monoclinic As5 Sc6 Te1 in C2/m, No. 12, Y_{Sc} (site 2 of 2), 1 out of 18 / r2SCAN meta-GGA / substitutional energy -0.31 eV
4Hc-TaSe2, Te_{Se} (site 2 of 4), 1 out of 24 / r2SCAN+D3(BJ) / substitutional energy 0.86 eV
triclinic C6 Hf3 Nb1 Ta2 in P-1, No. 2, P_{C} (next to 3 Hf, 2 Nb and 1 Ta), 1 out of 12 / OFR2 (remark: doubtful: it includes the strain energy of another functional's geometry) / substitutional energy 1.48 eV
tetragonal Ag1 Al1 Hg2 Se4 in I-42m, No. 121, Zn_{Hg}, 1 out of 8 / r2SCAN+SOC (remark: doubtful: it includes the strain energy of another functional's geometry) / substitutional energy -1.08 eV
monoclinic Cd3 S2 Se4 Zn3 in Cm, No. 8, Hg_{Zn} (site 2 of 3), 1 out of 9 / r2SCAN+SOC (remark: doubtful: it includes the strain energy of another functional's geometry) / substitutional energy 1.22 eV
tetragonal Al4 Ga3 Sr1 in P4/mmm, No. 123, Si_{Al}, 1 out of 16 / MACE-MPA-0 (machine-learned potential) / substitutional energy 0.53 eV
cubic Ca1 Cd1 F6 Rb2 in Fm-3m, No. 225, Al_{Cd}, 1 out of 4 / r2SCAN meta-GGA (remark: doubtful) / substitutional energy -1.56 eV
orthorhombic Nb1 O8 Ti3 in Pmm2, No. 25, N_{O} (site 2 of 6), 1 out of 16 / GGA-PBEsol / substitutional energy 3.00 eV
trigonal As1 Ga2 In1 P2 in P3m1, No. 156, Si_{As} (site 2 of 2), 1 out of 6 / GGA-PBEsol / substitutional energy 1.35 eV
monoclinic Ag11 Sr3 in C2/m, No. 12, La_{Sr} (16-fold site), 1 out of 6 / PET-OMat-S (machine-learned potential) / substitutional energy -0.11 eV
alpha-cristobalite GeO2, Pd_{Ge}, 1 out of 8 / N12 (remark: doubtful: it includes the strain energy of another functional's geometry) / substitutional energy 7.08 eV
SnGe5Si2 in Pmm2, Sb substituting for Sn, 1 in 4 / HSE06 hybrid DFT / substitutional energy 0.87 eV
trigonal Al3 Cu2 in P-3m1, No. 164, Zr_{Al} (6-fold site), 1 out of 27 / OFR2 (remark: doubtful: it includes the strain energy of another functional's geometry) / substitutional energy 1.04 eV
monoclinic Pd1 Se6 Ta2 in C2/m, No. 12, Cl_{Se} (site 3 of 3), 1 out of 30 / r2SCAN+D3(BJ) / substitutional energy -0.64 eV
tetragonal In1 Mg1 Pt2 in P4/mmm, No. 123, Fe_{Pt}, 1 out of 16 / r2SCAN+rVV10 / substitutional energy 1.91 eV
wurtzite InN in P63mc, Se substituting for In, 1 in 24 / SevenNet-l3i5 (machine-learned potential) / substitutional energy 3.33 eV